Formula & System & Method & Remark & Electron affinity [eV] \\
\hline
tin disulfide (SnS$_2$) & atomically thin sheet, +1% uniaxial strain along a shortest lattice vector & r2SCAN+D3(BJ) & - & 5.22 \\
WSeTe & sheet & LDA & doubtful & 3.35 \\
SnSSe & sheet & PBEsol & doubtful & 5.44 \\
NiO$_8$F$_2$ & atomically thin sheet & PBE & - & 7.00 \\
Bi$_3$SbSe$_6$ & atomically thin sheet & r2SCAN & doubtful & 4.94 \\
Mo$_3$SSe$_3$Te$_2$ & atomically thin sheet, +1% biaxial strain in its plane & LDA & doubtful & 4.07 \\
GeCrTe$_3$ & atomically thin sheet & revPBE & - & 4.53 \\
HfTi3Se6S2 & sheet, on the lattice of HfSn3Se6S2 & LDA & - & 5.73 \\
Hf$_4$P$_2$TeSe$_3$Cl$_2$ & atomically thin sheet & r2SCAN & doubtful & 4.85 \\
MoTe2 & sheet & r2SCAN & - & 3.95 \\
HfSSe & sheet & HSEsol & doubtful & 4.85 \\
hafnium disulfide (HfS$_2$) & atomically thin sheet & PBE+D3(BJ) & - & 5.13 \\
ZrSSe & sheet, +3% biaxial strain in its plane & LDA & doubtful & 5.09 \\
MnZnPCl & atomically thin sheet & PBE & not the ground state; doubtful & 4.59 \\
Hf$_2$SSe$_3$ & atomically thin sheet & SCAN & - & 5.05 \\
GeBrI & atomically thin sheet & HSE06@PBE & doubtful & 3.67 \\